Crystal; Symmetry; System; Method; Remark; Result; experiment
palladium platinum germanide (Pd₂Pt₄Ge₃); Amm2; -; PET-OMat-S (machine-learned potential); -; elastic Debye temperature 204.4 K; -
yttrium scandium oxide (YScO₃); R32; substitutional fluorine impurity at the oxygen site (site 1 of 2), 1 in 18; HSE06 hybrid DFT; -; "calculated widest gap near the Fermi level 5.665 eV; calculated gap between filled and empty levels 0.000 eV; net spin moment of the cell 1 μB; largest spin moment on one atom 0.174 μB"; YScO3 (amorphous): band gap = 6.0 eV (film)
intermetallic CuAu(010) slab; C2/m; 13.7 Å film; GGA-PBE; -; density of states within about 0.2 eV of the Fermi level 0.351 states/eV per atom; -
tungsten boride (WB₄); Immm; substitutional carbon impurity at the boron site, under +1.5% of biaxial strain in the (001) plane, 1 in 32; GGA-PBEsol; -; density of states within about 0.4 eV of the Fermi level 0.116 states/eV per atom; -
ScGa4Al3N8; Pm; neutral Al vacancy (site 3 of 3), 32-atom cell, from the pure elements; GGA-PBEsol; doubtful: the cell isn't fully relaxed; formation energy 8.98 eV; -
cobalt palladium germanide (CoPdGe₂); P2₁; (100) surface plane, 14.3 Å film; GGA-PBE; doubtful: it includes the strain energy of another functional's geometry; surface energy 0.69 J/m2; -
SnGeO4; Pnc2; neutral O vacancy (next to 1 Ge and 2 Sn), 24-atom cell, from the pure elements; PBE+D3; doubtful: it includes the strain energy of another functional's geometry; formation energy 3.36 eV; -
TaNb2C3; P2/m; neutral Ta vacancy, 24-atom cell, from the pure elements; r2SCAN meta-GGA; -; formation energy 4.65 eV; -